First-principles data

rigid-ion Morse (force field) gives Ba2SrZr3O9 in Cmmm a bulk modulus of 181 GPa.
PBEsol gives cubic BaZrO3 in Pm-3m (on the lattice of SrZrO3) a bulk modulus of 194 GPa.
PET-OMAD-S (machine-learned potential) gives MgCl<sub>2</sub> in Pnnm a bulk modulus of 33 GPa.
SevenNet-0 (machine-learned potential) gives TiTaO<sub>4</sub> in I-4m2 a bulk modulus of 146 GPa.
MACE-MPA-0 (machine-learned potential) gives TaNbCN in P4/mmm a bulk modulus of 335 GPa.
rigid-ion Morse (force field) predicts that BaFe<sub>2</sub>ZrO<sub>6</sub> in R3 has a bulk modulus of 147 GPa.
MACE-MPA-0 (machine-learned potential) predicts that Ta<sub>3</sub>Zr<sub>2</sub>N<sub>5</sub> in R-3m has a bulk modulus of 308 GPa.
Measurements on HgS (phase not stated) find a bulk modulus of 68.6 GPa. PBE predicts that beta-HgS in F-43m has a bulk modulus of 51 GPa.